Computed values

* (0001) surface of β-Si$_{3}$N$_{4}$ with 6.0 NH$_{2}$ nm⁻² and 6.0 NH nm⁻², etch step (*N)2(*NH)Si(NH2) + HCl(g) → (*N)2(*NH)SiCl + NH3(g) (HCl replacing NH2), simulation cell with a 1.50 nm² cross-section parallel to the surface: transition-state theory on HSE06-D3(BJ)//r²SCAN+rVV10 (remark: r2SCAN+rVV10 missed its lab check on barriers; a higher saddle may lie on the way; the saddle covers only a later part of the step) log10 of the rate per vacant site in s⁻¹ for barrier crossing from the gas phase, 1 Torr and 250 °C -7.2, log10 of the rate per vacant site in s⁻¹ for barrier crossing from the gas phase, 1 Torr and 600 °C -3.2, log10(k/s⁻¹) from the adsorbed state at 25 °C -20.0, log10(k/s⁻¹) from the adsorbed state at 250 °C -5.8, log10(k/s⁻¹) from the adsorbed state at 600 °C 1.8
* SiO$_{2}$(101) (α-cristobalite, 4.9 single silanols/nm²), reaction O-Zr(NMe2)3* + H2 → O-ZrH(NMe2)2* + HNMe2 (co-reactant's ligand exchange; following O-H* + Zr(NMe2)4 → O-Zr(NMe2)3* + HNMe2; the grafted Zr is bonded to one O and one OH of the surface), calculated in a cell of 1.63 square nanometers: transition-state theory on r²SCAN+rVV10 (remark: this method missed its lab check on barriers; the products lie above the transition state; the starting surface has a lower form) base-10 logarithm of the forward reaction rate (s⁻¹ per vacant site) for the gaseous reactant at 1 Torr and 100 °C -7.0, base-10 logarithm of the forward reaction rate (s⁻¹ per vacant site) for the gaseous reactant at 1 Torr and 200 °C -4.7, base-10 logarithm of the forward reaction rate (s⁻¹ per vacant site) for the gaseous reactant at 1 Torr and 300 °C -3.2, base-10 logarithm of the forward reaction rate (s⁻¹ per vacant site) for the gaseous reactant at 1 Torr and 400 °C -2.1
* clean (001) surface of germanium with 2×1 periodicity, reaction Si2Cl6(g) → Si2Cl5* + Cl* (dissociative adsorption; the two halves go to facing atoms of two dimer rows) at whichever two nearby dimer atoms give the lowest path (bare Ge and bare Ge), cell cross-section 2.56 nm² parallel to the surface: transition-state theory on HSE06-D3(BJ)//r²SCAN+rVV10 (remark: r2SCAN+rVV10 missed its lab check on barriers) log₁₀ of the rate of crossing the barrier from the gas, per free site, in s⁻¹, at p = 1 Torr and T = 500 °C 4.4, decadic logarithm of the kinetic constant in 1/s from the starting configuration of the reaction path at 300 °C 10.8, decadic logarithm of the kinetic constant in 1/s from the starting configuration of the reaction path at 400 °C 11.0, decadic logarithm of the kinetic constant in 1/s from the starting configuration of the reaction path at 500 °C 11.2
* Si(100)-(2×1), with one H on each dimer atom, reaction Si-H* + AlMeCl2 → Si-AlCl2* + CH4 (ligand exchange on a hydrogen-ended surface), 1.18 nm² cell: transition-state theory on rev-vdW-DF2//r²SCAN+rVV10 (remark: not checked against measurements) base-10 logarithm of the forward reaction rate (s⁻¹ per vacant site) for the gaseous reactant at 1 Torr and 100 °C -8.0, base-10 logarithm of the forward reaction rate (s⁻¹ per vacant site) for the gaseous reactant at 1 Torr and 200 °C -6.1, base-10 logarithm of the forward reaction rate (s⁻¹ per vacant site) for the gaseous reactant at 1 Torr and 300 °C -4.8, base-10 logarithm of the forward reaction rate (s⁻¹ per vacant site) for the gaseous reactant at 1 Torr and 400 °C -3.9, log10(k/s⁻¹) from the adsorbed state at 100 °C -4.7, log10(k/s⁻¹) from the adsorbed state at 200 °C -1.1
* otherwise clean InN(10-10), reaction H2(g) + C2H5* → H* + C2H6(g) (exchange with a surface group; the molecule's H atom bonds to the surface group's C atom, and the rest of the molecule stays on the surface) at a surface In atom, a neighbouring N bears H, 1.61 nm² cell: transition-state theory on RPBE//r²SCAN+rVV10 (remark: not checked against measurements) log₁₀ of the rate of crossing the barrier from the gas, per free site, in s⁻¹, at p = 1 Torr and T = 400 °C -4.8, log₁₀ of the rate of crossing the barrier from the gas, per free site, in s⁻¹, at p = 1 Torr and T = 550 °C -3.2, log₁₀ of the rate of crossing the barrier from the gas, per free site, in s⁻¹, at p = 1 Torr and T = 700 °C -2.1
* clean (110) facet of InAs, etch step CH3Cl(g) → CH3 (on 1 As) + Cl (on 1 In) (CH3Cl breaking its C-Cl bond), computational cell spanning 1.57 nm² in the surface plane: transition-state theory on r²SCAN+rVV10 (remark: not checked against measurements) base-10 logarithm of the reaction rate in s⁻¹ per unoccupied site, starting from the gaseous reactant at 1 Torr and 25 °C 1.5, base-10 logarithm of the reaction rate in s⁻¹ per unoccupied site, starting from the gaseous reactant at 1 Torr and 250 °C 1.8, base-10 logarithm of the reaction rate in s⁻¹ per unoccupied site, starting from the gaseous reactant at 1 Torr and 600 °C 2.1, log10(k/s⁻¹) for barrier crossing from the adsorbed state at 25 °C 3.0, log10(k/s⁻¹) for barrier crossing from the adsorbed state at 250 °C 6.7, log10(k/s⁻¹) for barrier crossing from the adsorbed state at 600 °C 8.7
* HfF$_{4}$(100), ligand transfer F* + TiCl4 → Cl* + TiFCl3, which hands Cl to a top Hf atom (originally bonded to 6 F; already with 2 Cl in place of as many F), simulation cell with a 1.52 nm² cross-section parallel to the surface: transition-state theory on rev-vdW-DF2//r²SCAN+rVV10 (remark: r2SCAN+rVV10 missed its lab check on barriers; a higher saddle may lie on the way; other bonds change too; the barrier may be largely the molecule's release from another site; the products lie above the transition state; the saddle may be that of another motion) log10 of the rate per vacant site in s⁻¹ for barrier crossing from the gas phase, 1 Torr and 150 °C -2.2, log10 of the rate per vacant site in s⁻¹ for barrier crossing from the gas phase, 1 Torr and 250 °C -1.8, log10 of the rate per vacant site in s⁻¹ for barrier crossing from the gas phase, 1 Torr and 350 °C -1.6, log10(k/s⁻¹) from the adsorbed state at 150 °C 5.4, log10(k/s⁻¹) from the adsorbed state at 250 °C 6.8, log10(k/s⁻¹) from the adsorbed state at 350 °C 7.7
* bare (101) surface of anatase TiO$_{2}$, reaction H2O → OH* + H* (dissociative adsorption), calculated in a cell of 1.16 square nanometers: transition-state theory on RPBE//r²SCAN+rVV10 (remark: r2SCAN+rVV10 missed its lab check on barriers) base-10 logarithm of the forward reaction rate (s⁻¹ per vacant site) for the gaseous reactant at 1 Torr and 200 °C 0.7, base-10 logarithm of the forward reaction rate (s⁻¹ per vacant site) for the gaseous reactant at 1 Torr and 300 °C 0.9, base-10 logarithm of the forward reaction rate (s⁻¹ per vacant site) for the gaseous reactant at 1 Torr and 400 °C 1.1, log10(k/s⁻¹) from the adsorbed state at 100 °C 5.5, log10(k/s⁻¹) from the adsorbed state at 200 °C 6.9, log10(k/s⁻¹) from the adsorbed state at 300 °C 7.8